compound, space group, functional, result
ZrNiZn2, F-43m, DFT (r2SCAN), net spin moment 0.00 μB per atom
rubidium tetrachloroplatinate(II), P4/mmm, G0W0 from r2SCAN (with r2SCAN's spin-orbit coupling added), smallest direct bandgap in single-shot GW (G₀W₀) with spin–orbit effects 4.53 eV; lowest direct bandgap relative to the fundamental bandgap (one-shot GW with spin-orbit interaction) 0.00 eV
MgPtAl, P4/nmm, DFT (r2SCAN), calculated density 7.79 g/cm3; signed distance to the hull of all other phases (positive above) 79 meV atom⁻¹; crystal binding energy relative to isolated atoms 4.50 eV/atom; electronic density of states at the Fermi level N(EF) 0.36 per eV per atom
YZrCo2Ge4, Immm, DFT (r2SCAN), calculated density 7.38 g/cm3; signed distance to the hull of all other phases (positive above) -31 meV atom⁻¹; crystal binding energy relative to isolated atoms 4.96 eV/atom; electronic density of states at the Fermi level N(EF) 0.40 per eV per atom